Simulation summary

DFT-HSE06 gives the (010) facet of BiY2SbO8 (Cmmm) (3.6 Å slab) an electron affinity of 4.9 eV. r2SCAN+D3(BJ) predicts that neutral Si on the Pt site (SiPt) (5-fold site) in CuPt3Sc2Si4 (P-4m2) (simulation box of 40 atoms) has a density of states within about 0.4 eV of the Fermi level of 0.362 states/eV per atom. DFT-r2SCAN gives Ta incorporated on the W sublattice (TaW) in Pt3W (P6_3/mmc) (sublattice concentration 1/6) a substitution energy of -2.2 eV. DFT-r2SCAN gives Y incorporated on the Sr sublattice (YSr) (9-fold site) in FeCuSr2O3S (P4/nmm) (dopant: Y, 12.5%) (remark: doubtful: the result may have an error that comes from the set-up or the analysis) a mean distance from the doped site to its 9 nearest neighbours of 2.594 Å. vdW-DF-cx gives the (11-20) facet of Mo3V2Nb4 (P-3m1) (9.0 Å slab) (remark: doubtful) a density of states within about 0.2 eV of the Fermi level of 1.107 states/eV per atom. DFT-PBEsol predicts that the neutral Rh vacancy (VRh) in Ni4RhSc (F-43m) (vs. pure elements, 24 atoms/cell) has a defect formation energy of 1.7 eV. DFT-PBEsol predicts that PtPdCaGe2 (I-4m2) has a density of states within about 0.2 eV of the Fermi level of 0.516 states/eV per atom, a shear modulus (Hill average) of 23.03 GPa, a Young's modulus (Hill average) of 64.26 GPa, an elastic constant C11 of 153.2 GPa, an elastic constant C12 of 52.85 GPa and an elastic constant C13 of 89.80 GPa. r2SCAN+D3(BJ) gives Mo incorporated on the Te sublattice (MoTe) (site 2 of 5) in Ga7Te10 (R32) (sublattice concentration 1/20) a net spin moment of the cell of 4 μB and a largest spin moment on one atom of 3.172 μB. DFT-r2SCAN gives La6Ru6ZnCd2 (Immm) a volume of 23 Å³/atom. DFT-r2SCAN gives PtSi2 (Fm-3m) a density of states within about 0.4 eV of the Fermi level of 0.274 states/eV per atom. BEEF-vdW predicts that In incorporated on the Hg sublattice (InHg) (2-fold site) in Hg2OCl (P-1) (sublattice concentration 1/16) has a calculated widest gap near the Fermi level of 1.607 eV and a calculated gap between filled and empty levels of 0.000 eV. DFT (LDA) predicts that the (010) facet of RbBr2Cl (Cm) (7.7 Å slab) has an ionization energy of 6.0 eV.